First-principles data

## SiH2Br* → SiHBr* + H* on the Si-terminated NbSi2(10-12) surface
harmonic transition-state theory on RPBE//rev-vdW-DF2 results
remark: further bonds break past the saddle
log10 of the forward rate constant in s⁻¹ at 200 °C: 13.0
log10 of the forward rate constant in s⁻¹ at 300 °C: 13.1
log10 of the forward rate constant in s⁻¹ at 400 °C: 13.1
log10(k_rev/s⁻¹) at 300 °C, per site at unit coverages: 9.8

## Co6 cluster adsorbed on the bare (100) surface of distorted cubic TaN, lowest form found, unreacted with the surface
r2SCAN+rVV10 results
remark: this method missed its lab check; the slab's magnetism may be an artefact; a soft, vacancy-free slab, unlike the real crystal; the reference is hcp Co, though this method puts fcc lower
energy per atom above the bulk-metal reference: 1.17 eV

## MgF2(110), reaction Mg(CH3)* + F* + CH4(g) → Mg(CH3)2* + HF(g) at a top Mg atom (originally bonded to 5 F), 1.58 nm² cell
r2SCAN+rVV10 results
remark: not checked against measurements; a state may be metastable
ligand uptake energy (negative = exothermic): 3.64 eV

## bare Mo(110), ordered monolayer of the alcohol C18H38O (R-OH → RO* + ½ H2, R = octadecyl), 4.09 molecules per nm², 2 per cell
BEEF-vdW on rev-vdW-DF2 geometries results
remark: this kind of calculation missed its lab check; such changes were mostly too negative
Φ_coated − Φ_uncoated: -1.88 eV

## one Ag dopant at a first-layer Cu lattice site of the Cu(100) slab
rev-vdW-DF2 results
height h of Ag above the top atoms of the bare surface: 0.33 Å
Ag displacement from the ideal lattice site: 0.33 Å
shortest Ag–Cu distance: 2.62 Å
Bader charge of the silver atom: -0.11 e
maximum atomic displacement d_max in the host: 0.05 Å

## amorphous In-Ga-Zn oxide (In:Ga:Zn = 2:1:2), 14 Ga atoms, defect-free, quenched sample 3
r²SCAN results
remark: not checked against measurements; a learned potential made the glass
initial-state Ga 1s core-electron binding energy (CEBE) relative to the mean of all Ga atoms, averaged across the 10 with bonds to 4 O: 0.02 eV
initial-state Ga 1s core-electron binding energy (CEBE) relative to the mean of all Ga atoms, averaged across the 4 with bonds to 5 O: -0.06 eV

## a-InGaZnO4 model prepared by cooling at 3 K/ps, O atom (bonded to 1 In and 2 Ga at 1.88 to 2.14 Å), defect-free, quenched sample 5
r2SCAN with semicore states results
remark: such values missed their lab check; a learned potential made the glass
C_Q(¹⁷O): 3.44 MHz

## cubic Sc2O3 (space group No. 206), Sc-site vacancy adjacent to an O-site vacancy, charge -1, on the Sc site with 6 O at 2.08 to 2.16 Å
r²SCAN results
remark: such values missed their lab check
initial-state chemical shift of the oxygen 1s binding energy for one atom 3.4 Å from the centre of the defect, referenced to the perfect lattice: 0.06 eV
initial-state chemical shift of the oxygen 1s binding energy for one atom 3.5 Å from the centre of the defect, referenced to the perfect lattice: 0.20 eV

## 4H-SiC (space group P63mc), Ta on Si's site, in its lowest form at each charge
r²SCAN results
remark: not checked against measurements
charge-state transition level (0/1+) referenced to the VBM: 2.15 eV
pressure coefficient of ε(+1/0) − EV: 7 meV/GPa
pressure coefficient of EC − ε(+1/0): -5 meV/GPa

## uncovered (111) face of aluminum, surface Al atom (bonded to 6 Al, and to Cl of the adsorbate; 0.3 Å above the adsorbate-free surface's top heavy atom) beside the adsorbed product of the step MoCl5 → MoCl4* + Cl*, coverage 0.91 per nm²
r2SCAN on r2SCAN+rVV10 geometries results
remark: the product may have lower forms
ground-state Bader charge of Al: 0.84 e
q_Bader(Al) with the core hole (hole charge included): -0.42 e

## e + MoOBr → O + MoBr+ + 2e (dissociative ionization, gas phase)
r2SCAN-D4//ωB97X-D3(BJ) results
remark: not checked against measurements
reaction threshold energy from thermochemistry at 0 K: 14.48 eV

## BPSG oxide with atomic ratios B/Si = 3/14 and P/Si = 2/14 (simulation cell Si28B6P4O75), one NH3 molecule
r2SCAN on r2SCAN+rVV10 geometries results
remark: not checked against measurements; the glass is a bond-switching model; in some cells a lower path may be missing, or the barrier is only a lower bound for its path
median permeation activation energy EP (5 cells, maximum along the most favorable pathway through the glass, measured from the free gas): 0.61 eV

## hexagonal Hf (space group No. 194), (0001) I2 intrinsic stacking fault
r²SCAN results
remark: not checked against measurements
planar fault energy: 346 mJ/m²
unrelaxed fault energy: 357 mJ/m²

## dehydrated amorphous SiO2 with 1.4 free OH groups per nm² and strained, exposed Si atoms, reaction O-H* + RuO4 → O-RuO3(OH)*, 1.45 nm² cell, gas at 10 Pa
transition-state theory on HSE06-D3(BJ)//r2SCAN+rVV10 results
remark: r2SCAN+rVV10 missed its lab check on sticking probabilities; its electronic state is in doubt; one patch of a glass that a learned potential made; the product can fall back, so it assumes a further step that takes 1 s; the slab has a lower form; with estimated vibrations
log₁₀ of the net reaction rate per surface site (s⁻¹) at 150 °C, side reactions ignored: -20.1
log₁₀ of the net reaction rate per surface site (s⁻¹) at 250 °C, side reactions ignored: -18.8
log₁₀ of the net reaction rate per surface site (s⁻¹) at 350 °C, side reactions ignored: -17.8
log₁₀ of the net reaction rate per surface site (s⁻¹) at 450 °C, side reactions ignored: -17.1

## OH-terminated amorphous HfO2 (6.7 OH nm⁻²), reaction O-H* + Ru(EtCp)2 → O-Ru(EtCp)* + EtCpH (Ru(EtCp)2 = bis(ethylcyclopentadienyl)ruthenium) at a full inhibitor layer of butanethiol (bound by BuSH + OH* → C4H9S* + H2O; 3.3 per nm²), 1.19 nm² cell
HSE06-D3(BJ)//r2SCAN+rVV10 results
remark: not checked against measurements; from a constrained structure, not a true saddle; one patch of a glass that a learned potential made
ΔE‡ relative to the separated reactants: 1.07 eV
Ea from the adsorbed state: 1.90 eV
shift of the transition-state energy by the inhibitor, inhibited less uninhibited surface, each at its best site: 0.35 eV

## dissociative electron ionisation of isolated Rh(SiH3)(CO)2 (products: Rh(SiH3)(CO), CO⁺, 2 e⁻)
PBE0-D3(BJ)//ωB97X-D3(BJ) results
remark: not checked against measurements
reaction threshold energy from thermochemistry at 0 K: 15.61 eV

## the aqueous equilibrium [Zr(H2O)8]⁴⁺ ⇌ [Zr(OH)(H2O)6]³⁺ + H2O + H⁺
ωB97M-V/C-PCM//B3LYP-D4 with no outer waters and a literature proton hydration energy results
remark: the same calculation in ωB97M-V/SMD missed its lab check
acidity constant pK_a at 25 °C: -14.7

## reaction Hhfac* → hfac* + H* on Ru(0001), Hhfac: hexafluoroacetylacetone (enol), hfac: hexafluoroacetylacetonate
rev-vdW-DF2 results
remark: not checked against measurements
reaction energy with each species adsorbed separately: -0.47 eV

## gaseous ZrH3Cl⁻, doublet, anion of: chlorotrihydridozirconium
ωB97X-D3(BJ) results
q_Hirshfeld(Zr): 0.15 e
per-atom H Hirshfeld charge: -0.26 e
q_Hirshfeld(Cl): -0.37 e
Zr Hirshfeld spin population: 0.91
Hirshfeld spin population ρ_spin of each H: 0.02
Cl Hirshfeld spin population: 0.03

## amorphous In-Ga-Zn oxide (In:Ga:Zn = 2:1:1), O atom (bonded to 1 In, 1 Ga and 1 Zn; 3.29 Å from the defect) at interstitial H (charge -1; as H on metal; nearest metals In at 1.7 Å, Zn at 2.3 Å, Ga at 3.0 Å, In at 3.4 Å and In at 3.4 Å)
r²SCAN results
remark: such values missed their lab check; a learned potential made the glass; usually not the lowest form at this charge
C_Q(¹⁷O): 5.20 MHz
electric field gradient asymmetry parameter: 0.46

## gas-phase dissociative ionization e⁻ + AlCl2(dmp) → AlCl(dmp) + Cl⁺ + 2 e⁻, dmp: 3-dimethylaminopropyl
B2GP-PLYP-D3(BJ)//ωB97X-D3(BJ) results
remark: not checked against measurements
reaction threshold energy from thermochemistry at 0 K: 18.29 eV

## alpha-Ga2O3, Cu dopant on a Ga site
r²SCAN results
Bader charge of the Cu atom in charge state +2: 1.54 e
Bader charge of the Cu atom in charge state +1: 1.50 e
Bader charge of the Cu atom in charge state 0: 1.47 e
Bader charge of the Cu atom in charge state -1: 1.24 e
Bader charge of the Cu atom in charge state -2: 0.71 e

## reaction W((CH3)3CN)2(N(CH3)2)2* + H* → W((CH3)3CN)2(N(CH3)2)* + HN(CH3)2* on W(110)
harmonic transition-state theory on optB88-vdW//rev-vdW-DF2 results
remark: the same calculation in rev-vdW-DF2 missed its lab check on barriers
log10(kf/s⁻¹) at 200 °C, per site at unit coverages: -1.8
log10(kf/s⁻¹) at 300 °C, per site at unit coverages: 1.0
log10(kf/s⁻¹) at 400 °C, per site at unit coverages: 3.0
log10(k_rev/s⁻¹) at 300 °C, per site at unit coverages: -0.8

## gas-phase oxidative addition of H2 to RuCl4 to form RuH2Cl4
PBE0-D3(BJ)//ωB97X-D3(BJ) results
remark: the same calculation in ωB97M-V missed its lab check on transition metals' reaction enthalpies; a ground state's spin is unsure; a structure keeps a stray imaginary mode; spin-contaminated; a species has a lower, rearranged form; the bond is only partly broken in the product
ΔHr(T = 298 K): 77.1 kJ mol⁻¹

## TiNF* decomposition to TiF* + N* on the mixed N–Ti termination of TiN(100)
r2SCAN+rVV10//rev-vdW-DF2 results
remark: the same calculation in rev-vdW-DF2 missed its lab check; the top lies below the separated reactants or products
intrinsic activation energy of the surface step, from the adsorbed reactant: 3.11 eV

## otherwise pristine 2×1-reconstructed silicon (001) surface, band of the symmetric Si-H stretch of SiH2 bonded to two Si (one mode per cell) at the reacting site before the step SiH2* → Si* + H2(g) (bridging the two atoms of one dimer (Si and Si)), 2.4 nm² cell
PBEsol results
remark: not checked against measurements; rough, from few k-points
per-cell infrared absorption intensity summed over x and y in the surface plane: 0.1 km/mol

## free-standing (011) slab of polar orthorhombic (Pca21) ZrO2 with 10 cation layers, polar axis c, bare, faces named by its polarization as cut
r2SCAN+rVV10 results
remark: not checked against measurements; the film left that phase as it relaxed, and what it became depends on the search
effective coordination number (ECoN) of cation layer 7 from the positive polar face: 6.4
effective coordination number (ECoN) of cation layer 8 from the positive polar face: 6.3
effective coordination number (ECoN) of cation layer 9 from the positive polar face: 6.5
effective coordination number (ECoN) of cation layer 10 from the positive polar face: 5.6

## a 5-layer stack of WS2 in AbA BcB CbC BaB AbA stacking, sites lettered from the bottom, anions in capitals
LDA results
remark: not checked against measurements; the LDA lacks long-range dispersion
Eb per interface: 12.39 meV Å⁻²

## gaseous RuMe3, name: trimethylruthenium
ωB97M-V//ωB97X-D3(BJ) results
ground-state multiplicity: 2

## amorphous Si2N2O network, reaction Si-O + NH3 → Si-NH2 + H-O of one molecule with one Si-O bond, at one 1.61 Å bond picked as typical, with the attacked Si bonded to 1 O and 3 N, and the leaving O to 2 Si at an angle of 163° to the bond
rev-vdW-DF2 on r2SCAN+rVV10 geometries results
remark: barely checked against measurements; a learned potential made the glass; probably about 0.2 eV too low, to judge by coupled cluster on molecules; the highest of 2 saddles; a higher saddle may lie on the way
barrier height ΔE‡ relative to the infinitely separated molecule and glass: 2.85 eV

## gas-phase dissociative ionization e⁻ + TiMeCl3 → TiCl3 + CH3⁺ + 2 e⁻
CCSD(T)//ωB97X-D3(BJ) results
remark: not checked against measurements; some of this molecule's thresholds have a large triples correction
reaction threshold energy from thermochemistry at 0 K: 12.18 eV

## the reaction cyclo[CH(SiH3)CHCHCHCH]* → (Cp)* + SiH3* on Si-terminated CoSi2(111)
r2SCAN+rVV10//rev-vdW-DF2 results
remark: the same calculation in rev-vdW-DF2 missed its lab check
intrinsic activation energy of the surface step, from the adsorbed reactant: 1.18 eV
energy of the activated complex relative to the reactant in the gas phase: 0.22 eV